aqueous [Y(NH3)(OH)(H2O)6]²⁺, dodecahedral, singlet; B3LYP-D4/C-PCM with no outer waters; Y–N(ammine) bond distance 2.504 Å; bond distance between yttrium and the hydroxyl oxygen 2.167 Å; shortest yttrium–water bond length 2.425 Å; longest Y–water bond distance 2.497 Å